Simulation summary

Calculations on a Ca–Cd defect pair (CaGa–CdGa) in alpha-gallium nitride (Q = -1, S = 1/2, point group ~Cs) with r2SCAN on HSE06 geometries yield a spin population summed over all Ca atoms of 0.03 electrons, a spin population summed over all Cd atoms of 0.02 electrons, a spin population summed over all Ga atoms of -0.02 electrons and a spin population summed over all N atoms of 0.96 electrons. Calculations on a Ca–Hf defect pair (CaGa–HfGa) in beta-gallium oxide in C2/m (S = 1/2 center of charge +1 and roughly C1 symmetry, on one Ga site coordinated by 6 O at 2.00 Å on average and another by 6 O at 2.00 Å on average) with HSE yield a spin population summed over all Ca atoms of 0.00 electrons, a spin population summed over all Ga atoms of -0.01 electrons, a spin population summed over all Hf atoms of 0.00 electrons and a spin population summed over all O atoms of 1.02 electrons.